pristine Cu(111) compared to a-Ta₂O₅ with a surface OH density of 4.7 per nm², initial uptake of HfCl4 with no inhibitor, partial pressure of the precursor: 10 Pa by transition-state theory on rev-vdW-DF2//r2SCAN+rVV10 (no better than guessing on published processes) (remark: this method missed its lab check on sticking probabilities; first steps on ideal surfaces, not a film's selectivity; one patch of a glass that a learned potential made; the limits are for a further step that takes 1 s or no time; the slab has a lower form; this approach missed its lab check on selectivity; uptake on Ta2O5 may be too high) => lower limit of log10 of the uptake-rate ratio Cu(111)/Ta₂O₅ at 150 °C -8.8, lower limit of log10 of the uptake-rate ratio Cu(111)/Ta₂O₅ at 250 °C -10.2, lower limit of log10 of the uptake-rate ratio Cu(111)/Ta₂O₅ at 350 °C -11.1, maximum log10 ratio of uptake rates, Cu(111) over Ta₂O₅, at 150 °C (upper bound) 0.0, maximum log10 ratio of uptake rates, Cu(111) over Ta₂O₅, at 250 °C (upper bound) 0.0, maximum log10 ratio of uptake rates, Cu(111) over Ta₂O₅, at 350 °C (upper bound) -0.1